{"compound": "BaSr2P2O8", "space_group": "R-3m", "system": "+4.5% biaxial strain in the (0001) plane, other dimensions held", "method": "HSE06@PBE", "theoretical direct band gap [eV]": 6.577}
{"compound": "SnSi2Ge3", "space_group": "Cc", "method": "PET-OMat-S (machine-learned potential)", "formation enthalpy [eV/atom]": 0.05}
{"compound": "Fe3CoPt4Ni4", "space_group": "Pmm2", "system": "uniaxial strain ∥ [100]: +1%", "method": "DFT-PBE", "a [Å]": 3.762, "lattice constant b [Å]": 3.747, "cell length c [Å]": 11.03, "crystal density [g/cc]": 13.25, "average distance from each atom to its closest neighbor [Å]": 2.575, "minimum first-shell distance around Fe [Å]": 2.502}
{"compound": "ordered TiSi0.5Ge0.5", "space_group": "Pmmm", "system": "+0.75% equibiaxial strain in (001)", "method": "DFT-PBEsol", "volume per atom [Å^3/atom]": 15.0}
{"compound": "MgAg2In", "space_group": "Fm-3m", "system": "uniaxial strain ∥ [111]: -3%", "method": "PBE+D3", "uniaxial stress (tension positive) [GPa]": -3.924}
{"compound": "B1 HfN", "method": "DFT-PBE", "compression modulus [GPa]": 265, "observed": "bulk modulus 306 GPa (rock salt)"}
{"compound": "2H-GaAs", "method": "GFN1-xTB (tight binding)", "elastic stiffness c44 [GPa]": 21.85, "isotropic Poisson ratio (VRH)": 0.277, "Vickers hardness HV from an empirical formula [GPa]": 4.289, "vL (polycrystal) [km/s]": 4.295, "polycrystalline transverse sound velocity [km/s]": 2.387, "elastic-constant Debye temperature TD [K]": 274.0, "observed": "GaAs (F-43m): microindentation hardness 7.5 GPa, longitudinal speed of sound 5.24 km/s, transverse speed of sound 3.35 km/s (single crystal, 300 K, piezoelectrically active shear mode), Debye temperature 360 K (effective value at 300 K); GaAs (sphalerite, F-43m): Poisson's ratio 0.29"}
{"compound": "GeSiO4", "space_group": "I41md", "method": "revPBE+D3(BJ)", "hole conductivity effective mass (directional harmonic mean) [m_e]": 1.340}
{"compound": "Nb3CP2", "space_group": "R32", "method": "DFT-PBEsol", "formation enthalpy [eV/atom]": -0.62}
{"compound": "GaAlPSb", "space_group": "Pmm2", "method": "PET-MAD-S 1.6 (machine-learned potential)", "Hill shear modulus [GPa]": 35.64, "Young's modulus (Voigt–Reuss–Hill average) [GPa]": 89.86}
{"compound": "Co2PdPtCu4", "space_group": "P4mm", "system": "+1.5% equibiaxial strain in (001)", "method": "WC", "average DOS within approximately ±0.2 eV of the Fermi level [states/eV per atom]": 0.771, "DOS spin polarization near EF [%]": -55.02, "largest atomic spin magnetic moment [Bohr magnetons]": 1.903}
{"compound": "Pt2GePb", "space_group": "Pmn21", "method": "PET-OMat-S (machine-learned potential)", "volume per atom [Å^3/atom]": 19.4}
{"compound": "HfGeO4", "space_group": "P-42_1m", "method": "DFT-PBE", "remark": "doubtful: it includes the strain energy of another functional's geometry", "formation enthalpy [eV/atom]": -2.47}
{"compound": "ordered Ga0.4Al0.6As0.6Sb0.4", "space_group": "R3m", "system": "+2% equibiaxial strain in (11-20)", "method": "SevenNet-l3i5 (machine-learned potential)", "volume per atom [Å^3/atom]": 27.0}
{"compound": "HfZrO4", "space_group": "P-4m2", "system": "-1.6% biaxial strain in the (001) plane", "method": "DFT-PBE", "theoretical energy gap [eV]": 4.39}
{"compound": "NaPSeTe", "space_group": "R3m", "method": "WC", "CBM effective mass [m_e]": 0.13}
{"compound": "WSSe", "space_group": "P-6m2", "system": "P-6m2 chemical order, 35% hetero-pairs", "method": "rev-vdW-DF2", "remark": "doubtful: it includes the strain energy of another functional's geometry", "formation enthalpy [eV/atom]": -0.78}
{"compound": "half-Heusler MnPdSb", "system": "collinear AFM, moments changing sign from one (001) plane to the next", "method": "AM05", "remark": "doubtful: it includes the strain energy of another functional's geometry", "total energy relative to the ferromagnetically initialized calculation [meV per Mn atom]": 129.7}
{"compound": "ordered Ge0.75Si0.25O2", "space_group": "R-3", "system": "-1.2% equibiaxial strain in (0001)", "method": "DFT-PBEsol", "theoretical energy gap [eV]": 1.76}
{"compound": "ordered Ga0.75Al0.25P", "space_group": "Pmm2", "system": "sheared by +1.12% between the [100] and [010] axes", "method": "GLLB-SC", "theoretical direct band gap [eV]": 2.611}
{"compound": "zinc-blende GaN", "space_group": "F-43m", "method": "HSE06@PBE", "theoretical direct band gap [eV]": 2.747, "observed": "band gap 3.3 eV (zincblende, 0 K, direct)"}
{"compound": "PbSe", "system": "isolated sheet, biaxially strained in plane by +1.2%", "method": "HSE06@PBE", "electron affinity (EA) [eV]": 3.09}
{"compound": "IrCu3", "space_group": "Fm-3m", "method": "PET-OMat-S (machine-learned potential)", "remark": "without LO-TO splitting", "maximum zone-center phonon frequency (no LO-TO splitting) [cm^-1]": 213}
{"compound": "WSnS2Te2", "space_group": "Imm2", "system": "under biaxial strain of +1% in the (100) plane, other dimensions fixed", "method": "DFT-PBEsol", "average DOS within approximately ±0.4 eV of the Fermi level [states/eV per atom]": 0.450, "strain energy Es [meV per atom]": 0.627, "⟨σ∥⟩ (tension positive) [GPa]": 0.427}
{"compound": "TaW3", "space_group": "Cmmm", "method": "DFT-PBEsol", "formation enthalpy [eV/atom]": -0.06}
{"compound": "ordered W0.25Mo0.75S2", "space_group": "Imm2", "system": "-1.5% equibiaxial strain in (010)", "method": "PBE+D3(BJ)", "a [Å]": 3.102, "lattice constant b [Å]": 24.28, "cell length c [Å]": 5.374, "crystal density [g/cc]": 5.973, "average distance from each atom to its closest neighbor [Å]": 2.391, "minimum first-shell distance around Mo [Å]": 2.390}
{"compound": "ordered GaTe0.5Se0.5", "space_group": "R3m", "system": "under an applied pressure of 3 GPa", "method": "PBEsol+D3(BJ)", "remark": "without LO-TO splitting", "maximum zone-center phonon frequency (no LO-TO splitting) [cm^-1]": 316}
{"compound": "HfSnGe2O8", "space_group": "Cm", "system": "with the lattice vectors of HfTiGe2O8", "method": "PBEsol0", "theoretical direct band gap [eV]": 5.391}
{"compound": "Hg2Ge2N3Cl3", "space_group": "R3", "method": "DFT-PBEsol", "hole conductivity effective mass (directional harmonic mean) [m_e]": 0.733}
{"compound": "ordered AlP0.5As0.5", "space_group": "R3m", "system": "uniaxial strain ∥ [1-100]: -0.5%", "method": "GFN1-xTB (tight binding)", "strain energy Es [meV per atom]": 0.154, "uniaxial stress (tension positive) [GPa]": -0.461}
{"compound": "PbSi2N4", "space_group": "I-42d", "method": "SevenNet-0 (machine-learned potential)", "lowest ω_opt(Γ) (< 0 if imaginary) [cm^-1]": 93.81}
{"compound": "PtCu6", "space_group": "R-3m", "system": "at 10 GPa", "method": "DFT (r2SCAN)", "average DOS within approximately ±0.2 eV of the Fermi level [states/eV per atom]": 0.301}